Calculated properties

At the r²SCAN+D3(BJ) level, a sheet of HBiSe2O6 in Cmc21 (2 layers) (remark: doubtful: the cell may not be fully relaxed) shows a cleavage energy of 0.2 J/m2. At the PET-MAD-S 1.6+D3(BJ) (machine-learned potential) level, an isolated sheet of rhombohedral indium monosulfide in R$\bar{3}$m, No. 166 (3 layers) shows a cleavage energy of 0.3 J/m2. According to r²SCAN+D3(BJ), an isolated sheet of tetragonal V$_{3}$Te$_{2}$ in I4/mmm, No. 139 (2 layers) has a cleavage energy of 0.7 J/m2. At the rVV10 level, an isolated sheet of triclinic CuC$_{3}$NH$_{4}$I in P$\bar{1}$, No. 2 (2 layers) shows a cleavage energy of 0.3 J/m2.